According to r²SCAN, a neutral hafnium antisite on the beryllium site (site 2 of 3) in ordered Be$_5$Hf$_{0.5}$Zr$_{0.5}$ (space group No. 191) (relative to the pure elements, supercell of 36 atoms) has a defect formation enthalpy ΔH$_f$ of 4.3 eV.
According to MACE-MPA-0 (machine-learned potential), a neutral nitrogen vacancy defect in ordered Al$_{0.5}$Ga$_{0.5}$N (space group No. 166) (relative to the pure elements, supercell of 28 atoms) has a defect formation enthalpy ΔH$_f$ of 3.3 eV.
According to r²SCAN, a neutral monovacancy in Si (space group No. 206) (relative to the pure elements, supercell of 32 atoms) has a defect formation enthalpy ΔH$_f$ of 2.4 eV. Experiment gives Si (Fd-3m) a vacancy formation energy of 4 eV (high-purity bulk, annealed in hydrogen).
At the GGA-PBEsol level, a neutral hydrogen interstitial defect in rhombohedral Sb (space group No. 166) (relative to the pure elements, supercell of 32 atoms) shows a defect formation enthalpy ΔH$_f$ of 1.0 eV.
At the SevenNet-0 (machine-learned potential) level, a neutral germanium vacancy defect (site 2 of 3) in a sheet of GeP (36-atom host supercell, Ge-rich regime) shows a defect formation enthalpy ΔH$_f$ of 2.5 eV.
At the rev-vdW-DF2 level, a neutral tungsten antisite on the tantalum site in TaWS$_2$Se$_2$ (space group No. 156) (relative to the pure elements, supercell of 24 atoms) shows a defect formation enthalpy ΔH$_f$ of 0.7 eV.
At the GGA-PBEsol level, a neutral Hf vacancy in HfZrN2 (space group P-6m2) (36-atom cell, from the pure elements) shows a defect formation enthalpy ΔH$_f$ of 4.4 eV.
At the GGA-PBE level, a neutral Mo-on-Se antisite (site 2 of 4) in TaMo3S4Se4 (space group P3m1) (36-atom cell, from the pure elements) (remark: doubtful: it includes the strain energy of another functional's geometry) shows a defect formation enthalpy ΔH$_f$ of 4.2 eV.
At the r²SCAN level, a neutral scandium vacancy defect in YScAlN$_3$ (space group No. 156) (relative to the pure elements, supercell of 24 atoms) (remark: doubtful: it includes the strain energy of another functional's geometry) shows a defect formation enthalpy ΔH$_f$ of 10.0 eV.
According to PBE+D3(BJ), a neutral gallium antisite on the selenium site (site 2 of 2) in ordered In$_{0.25}$Ga$_{0.75}$Te$_{0.5}$Se$_{0.5}$ (space group No. 156) (relative to the pure elements, supercell of 32 atoms) (remark: doubtful) has a defect formation enthalpy ΔH$_f$ of 2.2 eV.
At the GGA-PBE level, a neutral fluorine vacancy defect (3-fold site) in LiCoF$_4$ (space group No. 14) (relative to the pure elements, supercell of 36 atoms) (remark: not the ground state; doubtful) shows a defect formation enthalpy ΔH$_f$ of 2.6 eV.
According to GGA-PBE, a neutral oxygen vacancy defect (site 4 of 4) in MgZn$_5$O$_6$ (space group No. 146) (relative to the pure elements, supercell of 24 atoms) has a defect formation enthalpy ΔH$_f$ of 3.8 eV.